Computed values

We ran PBEsol on La2Au3AlSn4 (P-4m2, #115) (remark: doubtful) and found that its optical constant n at 193 nm is 1.123.
We ran PBEsol on MgPd3Cu2 (P-3m1) (remark: doubtful: two programs disagree under PBEsol) and found that its optical constant n at 193 nm is 1.044.
When Fr2PtF5 (P4/mmm, #123) is calculated with r2SCAN, the optical constant n at 193 nm is 1.861 and the k (193 nm) is 0.114.
When Ag3Sn2Sb (P4/mmm, #123) is calculated with TM, the optical constant n at 193 nm is 0.699 and the k (193 nm) is 1.861.
We ran LAK on Al2GaN2As (I4mm, #107) and found that its optical constant n at 193 nm is 1.961 and its k (193 nm) is 2.008.
When Ba2Cu2PAs (P-6m2, #187) is calculated with r2SCAN (remark: doubtful: two programs disagree under PBEsol), the optical constant n at 193 nm is 1.494.
We ran r2SCAN on TlTaF8 (Amm2) (remark: doubtful: two programs disagree under PBEsol) and found that its optical constant n at 193 nm is 1.733 and its k (193 nm) is 0.312.
We ran r2SCAN on WAu5 (P-62m, #189) ((0001) in-plane biaxial strain of +2.4%) (remark: doubtful: two programs disagree under PBEsol) and found that its optical constant n at 193 nm is 1.277.